Simulation summary

monoclinic Sc2Cu10Ga13Si (Cm, #8) by r²SCAN => density of electronic states g(E) within roughly 0.4 eV on either side of the Fermi level 0.247 states/eV per atom
cubic TiMnPtAl (F-43m, #216), Ta_Ti, 1 of 8 replaced by r²SCAN => a-axis length 6.033 Å, doped-site bond distance d_avg, averaged over the 8 nearest neighbours 2.623 Å, relative change in volume per atom 0.915 %
tetragonal SrRuRhP2 (I-4m2, #119) by r²SCAN => density of electronic states g(E) within roughly 0.2 eV on either side of the Fermi level 0.306 states/eV per atom
monoclinic Y6Zn3Si2Ge (C2/m, #12) by HSE06 => computed bandgap 0.0 eV
tetragonal ordered Sn0.3125Ge0.6875 (P-4m2, #115), v_Sn[0] (site 3 of 3), 32-site supercell, μ_Sn at the Sn-rich limit by GGA-PBEsol (remark: doubtful) => formation enthalpy 1.5 eV
monoclinic FeIr2Ni8 (110) (C2/m, #12), 6.8 Å thick film by HISS (remark: doubtful: the run may have ended in a false, metastable or unconverged electronic or spin state) => WF 4.2 eV
tetragonal InGaAl2P4 (I-4, #82), P_i[0], 32 atoms per supercell, pure elements as reference by r2SCAN+D3(BJ) => formation enthalpy 3.5 eV
orthorhombic UCoGe (010) (Pnma, #62), 8.7 Å thick film by GGA-PBEsol => density of electronic states g(E) within roughly 0.2 eV on either side of the Fermi level 1.532 states/eV per atom, spin polarization near E_F 55.03 %, maximum site-projected spin moment 1.087 μB
RbCaCl3 (P4/mbm) by r²SCAN => computed bandgap 6.0 eV
NiB2O4 (C2/c), Br substituting for O (site 1 of 2), 6.25% Br by HSE06 (remark: not the ground state) => computed widest gap in the density of states around E_F 3.077 eV, computed gap between the highest occupied and lowest unoccupied levels 3.077 eV, total spin magnetic moment of the cell 7 μB, maximum site-projected spin moment 1.738 μB
Ti2NbB4 (Immm), Ta substituting for Nb, 1 in 5 by r²SCAN => substitution energy 0.0 eV
monoclinic RhCo (001) (C2/m, #12), 17.3 Å thick film by GGA-PBEsol => density of electronic states g(E) within roughly 0.2 eV on either side of the Fermi level 1.614 states/eV per atom, spin polarization near E_F -6.15 %, maximum site-projected spin moment 1.864 μB
MnB2 (P6/mmm), N substituting for B, 1 in 16 by PBEsol+DMFT => long-time d-shell moment in the paramagnet (maximum over sites) 1.865 μB, largest instantaneous d-shell magnetic moment 2.516 μB
tetragonal yttrium platinum borocarbide (I4/mmm, #139), v_C[0], 30 atoms per supercell, pure elements as reference by LDA (remark: doubtful: it includes the strain energy of another functional's geometry) => formation enthalpy 1.2 eV
tetragonal TiMnAl2 (P4/mmm, #123), C_i[0], supercell of 32 atoms by r²SCAN => density of electronic states g(E) within roughly 0.4 eV on either side of the Fermi level 0.568 states/eV per atom, spin polarization near E_F -14.91 %, total spin magnetic moment of the cell 29.04 μB, maximum site-projected spin moment 3.186 μB
IrWO5 (Amm2), neutral O vacancy (next to 1 Ir and 1 W), 28-atom cell, from the pure elements by vdW-DF-cx (remark: doubtful: it includes the strain energy of another functional's geometry) => formation enthalpy 4.0 eV
trigonal ThPbI6 (P-31c, #163), Te_I, 1 of 24 replaced by N12 => total spin magnetic moment of the cell 1 μB, maximum site-projected spin moment 0.340 μB
rock-salt magnesia, Na_Mg, 1 of 16 replaced by MACE-MPA-0+D3(BJ) (machine-learned potential) => substitution energy 3.9 eV
hexagonal InGaAlN3 (P63mc, #186), In_Al[0], 48 atoms per supercell, pure elements as reference by PET-OMat-S (machine-learned potential) => formation enthalpy 2.9 eV
Sn5S6Se4, N substituting for S (site 2 of 3) in a sheet, 1 in 12 by HSE12 => computed widest gap in the density of states around E_F 1.918 eV, computed gap between the highest occupied and lowest unoccupied levels 1.918 eV, total spin magnetic moment of the cell 1 μB, maximum site-projected spin moment 0.621 μB
tetragonal Ba4Bi2S (I4/mmm, #139) by r²SCAN => harmonic mean of the directional hole effective masses 0.552 m0
triclinic Ni6Fe4CoPt (P1, #1) by EAM (force field) => modulus of rigidity (Hill average) 56.28 GPa, Young's modulus E in the Hill approximation 151.7 GPa, maximum zone-centre vibrational frequency of the computational cell 309.9 cm-1, enthalpy of mixing ΔH_mix from the Cm end members Ni3Fe2Co and Ni3Fe2Pt 0.875 meV/atom, isotropic Poisson ratio (VRH) 0.348, speed of sound (longitudinal, polycrystalline) 4.857 km/s
Y4Ag (I4/mmm), (101) surface, 6.9 Å film by WC (remark: doubtful: it includes the strain energy of another functional's geometry) => surface energy 1.1 J/m²
RuAgCu2, (11-20) film, about 8 Å thick, with Pt for the outermost Ag by HISS => WF 4.7 eV
Rh3Ni4, (001) thin film, ≈12-Å-thick layer, film plane {100} in the underlying cubic frame, outermost Rh exchanged for Ru by LDA => net magnetization 0.3 μB per atom
monoclinic SrInClBr2 (010) (P21/m, #11), 9.4 Å thick film by r²SCAN => surface energy 0.2 J/m²
TeSe2O6 (P21/c) by PBE0-1/3 => median photon energy of the optical transitions 8.487 eV
triclinic Mg5Pd4In4 (P-1, #2), v_Pd[0], supercell of 26 atoms by r²SCAN => mean outward relaxation of the nearest neighbours around the defect -0.058 Å, maximum host-atom displacement 0.181 Å
Cu3AgGe2S6 (P1) by PET-OMAD-S (machine-learned potential) => mean atomic volume 19 A^3/atom
trigonal La3Pd6Zn2Al (10-10) (P-3m1, #164), 9.8 Å thick film by r²SCAN => surface energy 1.1 J/m²
orthorhombic zirconium diphosphate (001) (Pnnm, #58), 5.4 Å thick film by SevenNet-0 (machine-learned potential) => surface energy 0.9 J/m²
monoclinic InAlBSb3 (010) (Cm, #8), 4.2 Å thick film by LDA => electron affinity (EA) 3.9 eV